{"formula": "H_i in the interfacial region of Si4O5N2 on Si(001)", "case": "0.9 Å on the Si side of interface 1, coordinated by 1 N at charge +1 and by 1 Si at charge -1", "xc": "r2SCAN", "remark": "one site in one model; a metastable level in HSE06; a lower state of another sort isn't counted; the same calculation in HSE06 missed its lab check", "E(0/-1) − EV, with EV of Si [eV]": 0.13}
{"formula": "O vacancy near an interface of the HfO2/SiO2/Si(001) stack", "case": "in amorphous HfO2, 1.6 Å from the first SiO2/HfO2 interface (interface 2), site coordinated by 3 Hf", "xc": "HSE06", "remark": "one site in one model; one charge is only metastable; the glass itself may hold the carrier; the defect moves or rebonds away from this site; this method missed its lab check", "E(+1/0) − EV, with EV of Si [eV]": 1.31, "trap depth below the Si conduction band, +1/0 transition [eV]": -0.18, "+1/0 CTL referenced to the VBM of amorphous SiO2 [eV]": 4.81, "(+1/0) charge transition level below the CBM of amorphous SiO2 [eV]": 2.66, "+1/0 CTL referenced to the VBM of amorphous HfO2 [eV]": 4.50, "(+1/0) charge transition level below the CBM of amorphous HfO2 [eV]": 1.06}
{"formula": "SiO2 on Si(111)", "case": "Si dangling bond (backed by three Si, a centre of the Pb family) near the interface, distance from interface 2 into the Si: 0.9 Å", "xc": "r2SCAN", "remark": "one site in one model; the same calculation in HSE06 failed its lab check", "E(0/-1) − EV, with EV of Si [eV]": 0.69}
{"formula": "an O vacancy near the interface of HfO2 on Si(001)", "case": "2.6 Å into the amorphous HfO2 from interface 2, the lower (001) face of Si against HfO2, at a site bonded to 3 Hf", "xc": "HSE06", "remark": "one site in one model; one charge is only metastable; the glass itself may hold the carrier; this method missed its lab check", "E(+1/0) − EV, with EV of Si [eV]": 1.58, "trap depth below the Si conduction band, +1/0 transition [eV]": -0.45, "+1/0 CTL referenced to the VBM of amorphous HfO2 [eV]": 4.36, "(+1/0) charge transition level below the CBM of amorphous HfO2 [eV]": 1.19}
{"formula": "two-Si-backed N dangling-bond trap near the Si3N4-on-Si(001) interface", "case": "in the amorphous Si3N4, 0.1 Å away from interface 2", "xc": "HSE06", "remark": "one site in one model; one charge is only metastable; the glass itself may hold the carrier; this method missed its lab check", "E(+1/0) − EV, with EV of Si [eV]": -0.88, "trap depth below the Si conduction band, +1/0 transition [eV]": 2.00, "+1/0 CTL referenced to the VBM of amorphous Si3N4 [eV]": 0.56, "(+1/0) charge transition level below the CBM of amorphous Si3N4 [eV]": 3.88}
{"formula": "O vacancy near an interface of the Hf0.5Zr0.5O2/SiO2/Si(001) stack", "case": "3.7 Å into the amorphous Hf0.5Zr0.5O2 from interface 3, the second interface of SiO2 with Hf0.5Zr0.5O2, at a site bonded to 2 Hf + 1 Zr", "xc": "r2SCAN", "remark": "one site in one model; a lower structure may be missing; the same calculation in HSE06 missed its lab check", "E(+2/0) − EV, with EV of Si [eV]": 0.35}